{"formula": "Cu3Ga4Al", "sg": "P4/mmm", "xc": "r2SCAN+rVV10", "E_f [eV atom⁻¹]": -0.10}
{"formula": "AuNa2Sb", "sg": "Cmcm, orthorhombic", "xc": "r2SCAN", "E_f [eV atom⁻¹]": -0.55}
{"formula": "CrCaN2", "sg": "I-42d, tetragonal", "xc": "r2SCAN", "E_f [eV atom⁻¹]": -0.92}
{"formula": "CsAsCl6", "sg": "P1, triclinic", "xc": "r2SCAN+rVV10", "E_f [eV atom⁻¹]": -1.10}
{"formula": "RhCoY2B4", "sg": "Pmn21, orthorhombic", "xc": "r2SCAN", "E_f [eV atom⁻¹]": -0.63}
{"formula": "In6Cu", "sg": "P4/mmm, tetragonal", "xc": "r2SCAN", "E_f [eV atom⁻¹]": 0.01}
{"formula": "Na2GeTeO6", "sg": "R3, rhombohedral", "xc": "r2SCAN", "E_f [eV atom⁻¹]": -1.68}
{"formula": "Ga4Cu3Ge", "sg": "I4/mcm, tetragonal", "xc": "r2SCAN", "E_f [eV atom⁻¹]": 0.15}
{"formula": "RhThGe3", "sg": "I4mm, tetragonal", "xc": "r2SCAN", "E_f [eV atom⁻¹]": -0.69}
{"formula": "ZnNa2H4", "sg": "Fd-3m, cubic", "xc": "r2SCAN", "E_f [eV atom⁻¹]": -0.15}
{"formula": "TlGeI2Br", "sg": "Pc, monoclinic", "xc": "r2SCAN+rVV10", "E_f [eV atom⁻¹]": -0.53}
{"formula": "MgZnP", "sg": "P-3m1", "xc": "r2SCAN", "E_f [eV atom⁻¹]": -0.35}
{"formula": "chalcopyrite-type SnZnSb2", "xc": "r2SCAN", "E_f [eV atom⁻¹]": -0.11}
{"formula": "Ga2Se3", "sg": "R3m, rhombohedral", "xc": "r2SCAN+rVV10", "E_f [eV atom⁻¹]": -0.61, "measured": "Ga2Se3 (phase not stated): formation enthalpy = -406 kJ/mol, or -0.841 eV/atom (298 K, emf cell)"}
{"formula": "WZnN2", "sg": "P63/mmc, hexagonal", "xc": "HSE06", "E_f [eV atom⁻¹]": -0.31}
{"formula": "Ag2KP", "sg": "I4/mmm, tetragonal", "xc": "r2SCAN+rVV10", "E_f [eV atom⁻¹]": -0.20}